First-principles data

Compound, Symmetry, System, Functional, Remark, Result
Al7 N8 Sc1, "Cm, no. 8", "Hf_Sc, chemically ordered alloy", DD-RSH-CAM, a lower state may be missing; this method missed its lab check on levels, "no-phonon line energy for hole trapping by the defect in charge state 0 5.45 eV; Franck–Condon relaxation energy on hole trapping by the 0 charge state 1.19 eV; average phonon energy for hole capture in charge state 0 73 meV; lower bound on the electron–phonon coupling strength (Huang–Rhys S) for hole capture at defect charge 0 16.2; ΔE_b (classical, nonradiative hole capture, q = 0) 3.82 eV; luminescence peak if a centre of charge 0 captures a hole radiatively 4.26 eV"
the gas-phase dissociation Zr(OMe)2 → Zr(OMe) + OCH3, -, -, PBE0-D3(BJ)//ωB97X-D3(BJ), not checked against measurements; a ground state's spin is unsure, D_0 4.88 eV
a-SiO2 (4.1 OH/nm²), -, "reaction MeSH → SMe* + H* (by S-H scission, opening one of the surface's Si-O bonds; MeSH = methanethiol), 1.45 nm² of surface per supercell", r2SCAN+rVV10, one patch of a glass that a learned potential made; the slab has a lower form, atoms-in-molecules (AIM) charge of the reacting Si atom at the transition state 3.25 e; atoms-in-molecules (AIM) charge of the reacting O atom at the transition state -1.56 e; atoms-in-molecules (AIM) charge of the reacting S atom at the transition state -0.57 e; atoms-in-molecules (AIM) charge of the reacting H atom at the transition state 0.47 e
amorphous phase of In-Ga-Zn-O with 1:3:6 cation stoichiometry, -, "Zn atom (bonded to 4 O at 1.89 to 1.97 Å), quenched structure 2, no defects", r²SCAN, such values missed their lab check; a learned potential made the glass, QCC C_Q for Zn-67 7.9 MHz; electric field gradient asymmetry parameter 0.73
bare Mo(110), -, "ordered monolayer of the carboxylic acid C7H6O2 (R-COOH → RCOO* + ½ H2, R = phenyl), 3.58 molecules per nm², 1 per cell", BEEF-vdW on rev-vdW-DF2 geometries, "not checked against measurements; a carboxylate has bent over, and binds through its carbon too", "per-molecule reaction energy ΔE_r (from the uncoated surface and gaseous reactant, ΔE_r < 0 favorable) -1.99 eV"
adsorbate-free Ge-terminated Si(001) surface with 2×1 periodicity, -, "reaction P2(g) → P2* (adsorption of a growth species), slab model with a 2.36 nm² lateral cell", HSE06-D3(BJ)//r2SCAN+rVV10, not checked against measurements, adsorption energy E_ads (negative if bound) -2.61 eV
gaseous Sr(O2CH), -, name: (formato)strontium, ωB97M-V without VV10//ωB97X-D3(BJ), not checked against measurements, mean static electronic polarisability 24.9 Å^3
reaction Mo((CH3)3CN)2(N(CH3)2)(NH)* → Mo((CH3)3CN)2(NH)* + N(CH3)2* on Mo/N-terminated β-Mo2N(001), -, -, rev-vdW-DF2, this method puts whole depositions too far uphill; the program warned about an electronic state, reaction energy for separately adsorbed reactants and products 0.31 eV
zinc-blende InP, F-43m, "interstitial P, charge 0, spin 1/2, about Cs symmetry, nucleus: In with 4 P at 2.52 to 2.57 Å, 4.12 Å from the atom with the most spin", PBEsol on HSE06 geometries, -, ∫(ρ↑ − ρ↓) dV over the atom's Voronoi cell 0.007 electrons
the reaction Ta(N(CH3)2)5(NH)* → Ta(N(CH3)2)4(NH)* + N(CH3)2* on N-terminated ε-TaN(10-11), -, -, rev-vdW-DF2, -, "length of the breaking Ta-N bond in the transition state 2.98 Å; abs(ν_imag) at the TS, rigid slab 176 cm⁻¹; net atomic Bader charges summed over the adsorbate in the transition state -1.20 e; change in forward activation energy on including zero-point energy -0.05 eV"
gaseous Si(NEt2)(OMe)3, -, -, PBE0-D3(BJ), -, r(Si-N) between the central atom and the ligand 1.698 Å; r(Si-O) between the central atom and the ligand 1.636 Å; intrinsic atomic orbital (IAO) charge of the central Si atom 1.73 e; q(Si) of the central atom from Bader analysis 3.24 e
interstitial H near the a-HfO2/a-InGaZnO4 interface, -, "1.9 Å from interface 1 in a-InGaZnO4, bonded to 1 O for q = +1 and to 1 O for q = -1", HISS, "one site in one model; one charge is only metastable; the glass itself may hold the carrier; the H stays a proton, with its electrons on the stack's own atoms; a charge may be bound only by the small cell; the same calculation in HSE06 missed its lab check", 0/-1 trap level above the valence band edge of amorphous InGaZnO4 3.58 eV
the gas-phase dissociative electron attachment e⁻ + GaCl2(NMe3) → GaCl(NMe3) + Cl⁻, -, -, PBE0-D3(BJ)//ωB97X-D3(BJ), not checked against measurements, thermochemical threshold at 0 K -0.81 eV
(110)-oriented all-bcc Mo/W/Mo sandwich with a spacer of 7 W monolayers, -, "stack given from the bottom up, maximum strain 0.4%, parallel close-packed rows", r²SCAN, an idealized interface, interface distance d_int between W and the bottom Mo 2.24 Å; minimum Mo-W distance between the bottom Mo layer and the W layer 2.74 Å
beta-Si3N4, "P63/m, no. 176", "Os_Si, spin state with total moment 0 μB for defect charge -2 and 1 μB for defect charge -3", r²SCAN, one charge is never the lowest (negative U); the spin is unsure; this method missed its lab check, (−2/−3) triple acceptor level above the valence band 3.48 eV; (−2/−3) triple acceptor level below the conduction band 1.51 eV
atomic H on the Nb(110) surface, -, "1.6 H atoms/nm², most stable site", rev-vdW-DF2, -, largest atomic displacement in the host lattice 0.05 Å; deformation energy E_def of the host lattice 0.03 eV
cyclic C(CH3)CH2CH2CH2CH adsorbed on the Ir(111) surface, -, -, RPBE//rev-vdW-DF2, the same calculation in rev-vdW-DF2 missed its lab check, ΔE_ads (negative for stable adsorption) 0.21 eV; energy of formation from CH4(g) and H2(g) 6.19 eV
(115)[1-10] symmetric tilt grain boundary in MoSi2 with the C11b structure, -, -, RPBE, not checked against measurements, work of separation per unit area 2.80 J m-2
sapphire (Al2O3), -, "Ga_Al-N_O, q = -1", r²SCAN, "such values missed their lab check, which had only other elements", initial-state ΔBE(Al 2p) vs. defect-free crystal (single atom at r = 2.2 Å from defect center) -0.97 eV; initial-state ΔBE(Al 2p) vs. defect-free crystal (single atom at r = 2.4 Å from defect center) -1.01 eV; initial-state ΔBE(Al 2p) vs. defect-free crystal (single atom at r = 2.6 Å from defect center) -0.95 eV; initial-state ΔBE(Al 2p) vs. defect-free crystal (single atom at r = 3.2 Å from defect center) -0.47 eV
a-HfO2 (6.7 OH/nm²), -, "(cyclopentadienyl)tris(dimethylamido)hafnium adsorbed on a full inhibitor layer of ethanol (bound by EtOH + OH* → C2H5O* + H2O; 5.9 per nm²), less one molecule per cell,, 1.19 nm² of surface per supercell", transition-state theory on ωB97M-V//r2SCAN+rVV10, not checked against measurements; one patch of a glass that a learned potential made; with estimated vibrations, "Arrhenius activation energy E_a,des for desorption of the intact molecule, T = 250 °C 0.96 eV; log10 of the rate coefficient for molecular desorption in s⁻¹ at 150 °C 7.6; log10 of the rate coefficient for molecular desorption in s⁻¹ at 250 °C 9.8; log10 of the rate coefficient for molecular desorption in s⁻¹ at 350 °C 11.3"
the gas-phase ion-pair formation e⁻ + PtF3 → PtF2⁺ + F⁻ + e⁻, -, -, B2GP-PLYP-D3(BJ)//ωB97X-D3(BJ), not checked against measurements, thermochemical threshold at 0 K 10.26 eV
isolated neutral Mn–In atom pair, -, "head-on approach along the lowest potential curve found, at the stated c.m. energy", scalar-relativistic LDA, not checked against measurements, minimum interatomic separation R_min in a collision at 1 eV 1.948 Å; minimum interatomic separation R_min in a collision at 3 eV 1.824 Å; minimum interatomic separation R_min in a collision at 10 eV 1.614 Å; minimum interatomic separation R_min in a collision at 30 eV 1.377 Å; minimum interatomic separation R_min in a collision at 100 eV 1.093 Å; minimum interatomic separation R_min in a collision at 300 eV 0.836 Å
monoclinic P21/c ZrO2 doped with 3.12% Sn on the cation sites, -, "fully relaxed Zr31SnO64 supercell, one special quasi-random structure", LDA, not checked against measurements, energy relative to the polar orthorhombic Pca2_1 phase -36.9 meV per formula unit
amorphous In-Ga-Zn oxide (In:Ga:Zn = 2:2:1), -, "In atom (bonded to 6 O; 2.70 Å from the defect) at interstitial H (charge +1; as a hydroxyl; nearest metals Zn at 2.3 Å, Zn at 2.5 Å, In at 2.7 Å, Ga at 2.9 Å and Ga at 3.0 Å)", r²SCAN, "not checked against measurements; a learned potential made the glass; includes a lasting rearrangement of the glass; without the cell's charged background, about 0.2 eV higher per unit of positive charge; with the core hole its sign may differ", initial-state ΔBE(In 1s) vs. the In mean in the defect-free film -0.57 eV; initial-state In 1s core-level binding energy shift relative to the same atom in the defect-free structure -0.02 eV